DFT results

melt-quenched amorphous InGaZnO4 (quench rate 270 K/ps), O atom (neighbours Ga at 1.77 Å (which has 4 O), Ga at 1.86 Å (4 O), In at 2.10 Å (5 O); 3.3 Å from the defect) at an O vacancy (charge +2; the missing O was bonded to 1 In and 2 Ga; nearest metals Ga at 2.1 Å, In at 2.2 Å, Ga at 2.4 Å, Zn at 3.0 Å and Ga at 3.0 Å) | LAK ΔSCF on r2SCAN geometries (remark: not checked against measurements; a learned potential made the glass; includes a lasting rearrangement of the glass; without the cell's charged background, about 0.2 eV higher per unit of positive charge) | core-level O 1s binding-energy shift (relative to its element's mean in the defect-free film): 1.19 eV
alpha-quartz SiO2 [P3221], Sn on Si's site next to interstitial H, charge -1, atom: O with 1 Si at 1.58 Å and 1 Sn at 2.08 Å, 1.7 Å from the defect | r2SCAN ΔSCF (remark: such values missed their lab check) | core-level O 1s binding-energy shift (relative to the perfect crystal): -3.13 eV | initial-state part of the O 1s shift (relative to the perfect crystal): -2.34 eV | final-state (screening) part of the O 1s shift (relative to the perfect crystal): -0.79 eV